Computed values

Formula  Space group  System  Method  Result
Mg2HfSiO6  R3  -  PBEsol+U  m_e* 0.52 mₑ
KLaO₆Zr₂  Fm3̄m  -  DFT (PBEsol)  ΔH_f -3.19 eV/atom
Ti₅Zr  P6̄m2  at 5 GPa  DFT (PBEsol)  cell length a 2.900 Å; unit cell dimension c 13.93 Å; volumetric mass density 5.407 g/cc; nearest-neighbor distance averaged over all atoms 2.800 Å; minimum first-shell distance around Zr 2.900 Å; first-shell Zr bond distance (max.) 3.016 Å
NbSi4C5  I-4m2  -  PET-OMat-S (machine-learned potential)  C44 45.90 GPa
Al₃BN₄  P4̄3m  +2.4% biaxial strain in the (001) plane  r2SCAN meta-GGA  mean atomic volume 9.5 Å^3/atom
Hf3TiSi8  C222  +1% biaxial strain in the (001) plane  DFT (PBE)  cell length a 8.631 Å; b lattice parameter 8.926 Å; unit cell dimension c 4.979 Å; volumetric mass density 6.997 g/cc; nearest-neighbor distance averaged over all atoms 2.625 Å; minimum first-shell distance around Hf 2.674 Å
L12 GeNi₃  Pm3̄m  -  PW91  Poisson's ratio ν_H in the Hill approximation 0.308; polycrystalline longitudinal elastic wave velocity v_l 5.761 km/s; transverse wave speed c_T in a polycrystalline solid 3.032 km/s; Debye temperature derived from elastic moduli 447.4 K
Ta2NiSe5  -  sheet, +4.5% biaxial strain in its plane  DFT (PBE)  calculated minimum direct energy gap 0.210 eV
Al₂CoRu  Fm3̄m  -  DFT (PBEsol)  electronic DOS in a window of about ±0.2 eV centered on the Fermi energy 0.537 states/eV per atom; Fermi velocity averaged over the Fermi surface 4.534 10⁵ m/s
TiRuNiSi2  I-4m2  -  PET-OMat-S (machine-learned potential)  Hill-averaged shear modulus G_H 60.00 GPa; E_Hill 161.5 GPa; C11 220.4 GPa; C12 146.8 GPa; C13 137.1 GPa; C33 305.8 GPa
Ga₃Y  Pm3̄m  -  DFT-LDA  ΔH_f -0.61 eV/atom
WPI  P-6m2  -  rev-vdW-DF2  DOS at E_F 0.533 states/eV per atom